Task: estimate the r2SCAN+D4 result for the (11-20) surface of InGaAsBi (R3m) (6.6 Å film).
Answer: electron affinity 4.28 eV

Task: estimate the RPBE+D3 result for an isolated sheet of BiLiCl<sub>4</sub> (C2/m) (1 layer).
Answer: electron affinity 4.34 eV

Task: estimate the DFT (PBEsol) result for the (11-20) surface of alpha-LiAlO2 (R-3m) (4.2 Å film).
Answer: electron affinity 2.75 eV

Task: estimate the DFT (PBEsol) result for the (010) surface of B4N3P (Cm) (6.5 Å film).
Answer: electron affinity 4.32 eV

Experiment gives CuInSe2 (chalcopyrite, I-42d) an electron affinity of 4.58 eV (300 K).
Q: What does revPBE+D3 give for the (110) surface of alpha-copper indium selenide (4.1 Å film)?
A: The electron affinity is 3.80 eV.

Task: estimate the DFT (PBE) result for the (11-20) surface of ordered Sn<sub>0.25</sub>Si<sub>0.75</sub> (P3m1) (6.0 Å film, hydrogen-capped).
Answer: electron affinity 3.00 eV

Task: estimate the HSE06@PBE result for the (11-20) surface of GeSi3 (R3m) (7.8 Å film, hydrogen-capped).
Answer: electron affinity 3.20 eV

When SiO2 (amorphous) is measured, the electron affinity is 0.9 eV (300 K, approximate).
Task: estimate the HSE06 hybrid DFT result for the (001) surface of rutile-type silicon(IV) oxide (4.0 Å film).
Answer: electron affinity 4.18 eV

In the lab, GaN (wurtzite, P63mc) shows an electron affinity of 4.1 eV (298 K).
Q: What does DFT (PBEsol) give for the (110) surface of zinc-blende GaN (F-43m) (6.4 Å film)?
A: The electron affinity is 4.22 eV.

Q: What does HSE06 hybrid DFT give for the (010) surface of Ge2Sb2Te5 (Cm) (12.2 Å film)?
A: The electron affinity is 4.07 eV.

Task: estimate the PBE+D3(BJ) result for the (110) surface of zincblende boron monoarsenide (10.2 Å film).
Answer: electron affinity 4.52 eV

Q: What does PBE0@PBE give for a film, in (110) orientation, of SnPbTe<sub>2</sub> (about 10 Å thick ({100} on the underlying cubic axes), with Ge for the outermost Sn)?
A: The electron affinity is 3.69 eV.